Calculated properties

Task: estimate the r2SCAN+rVV10 result for initially bare InP(110), after adsorbing 0.7 O per nm² (1.47 nm² cell) (remark: from a provisional projection; this coverage is unstable against its neighbours, or a lower structure was missed).
Answer: average ICOHP of the O-P bonds for added O coordinated to 1 P -11.79 eV and mean ICOBI per O–P bond, added O with 1 P neighbors 1.18